formula & case & functional & remark & result \\
\hline
bare (10-10) surface of AlN & ordered monolayer of the thiol C6H5F9S (R-SH → RS* + H*, R = 1H,1H,2H,2H-perfluorohexyl, H* on a surface anion) & rev-vdW-DF2 & this kind of calculation missed its lab check & coverage Γ of lowest E per molecule (tested at 2.16, 2.59 and 3.24) 2.16 molecules/nm² \\
bare tetragonal SrTiO3(001), SrO-ended & ordered monolayer of the amine C18H39N (R-NH2 → RNH2*, R = octadecyl) & BEEF-vdW on rev-vdW-DF2 geometries & this kind of calculation missed its lab check & surface coverage giving the lowest energy per molecule, out of 3.3 and 4.95 3.30 molecules/nm² \\